Calculated properties

| crystal | case | functional | remark | C_Q(¹¹⁵In) [MHz] | η (EFG) |
|---|---|---|---|---|---|
| amorphous InGaZnO4 of low density (4.75 g/cm³) | In atom (bonded to 5 O; 3.15 Å from the defect) at an O vacancy holding two H (charge 0; as two H on metals; the missing O was bonded to 2 In, 1 Ga and 1 Zn; nearest metals Zn at 2.0 Å, Ga at 2.4 Å, In at 2.5 Å, In at 2.5 Å and Ga at 3.3 Å) | DFT (r2SCAN) | such values missed their lab check, which had only other elements; a learned potential made the glass; the sign means little, as η is near 1 | -75 | 0.97 |